Calculated properties

Crystal; Symmetry; System; Theory; Remark; Result; lab value
TiSr₂N₂Br₂; I4/mmm; +1.6% strain applied along the [001] axis; PET-OMAD-S (machine-learned potential); -; atomic volume 19.9 Å³ per atom; -
In₄CdMgO₈; F-43m; -2% strain applied along the [110] axis; SevenNet-0 (machine-learned potential); -; atomic volume 13.8 Å³ per atom; -
NbHf; R-3m; -; PBEsol; -; calculated band gap 0.00 eV; NbHf (phase not stated): band gap 0 eV (a metal, no gap)
Ni₂CoFe; Cm; (001) in-plane biaxial strain of +1%; MACE-MPA-0 (machine-learned potential); -; atomic volume 11.3 Å³ per atom; -
BiNaS₂; I4₁/amd; (001) in-plane biaxial strain of +1%; r²SCAN; -; "orientationally averaged effective hole mass (harmonic average) 0.163 m0; strain-induced change in total energy 2.235 meV/atom; mean biaxial stress (tension positive) 1.544 GPa"; -
HgCa₂Sb; Fm-3m; (111) in-plane biaxial strain of +1%; PBEsol; -; "a-axis lattice constant 7.585 Å; density 6.128 g/cm3; nearest-neighbor distance averaged over all atoms 3.244 Å; minimum first-shell coordination distance d_min of Ca 3.243 Å; longest Ca–neighbour distance in the first coordination sphere 3.298 Å; lattice strain Δd/d_0 of the (111) planes -0.754 %"; -
Ga₅SbN₄As₂; P3m1; -; HSE06; -; calculated band gap 0.00 eV; -
cubic HfO₂; Fm-3m; external pressure of 6 GPa; r²SCAN; without LO-TO splitting; highest Γ-point phonon frequency 612 cm^-1; HfO2 (monoclinic, P21/c) at ambient pressure: highest zone-centre phonon 774 cm⁻¹ (highest Raman-active mode, Raman spectroscopy)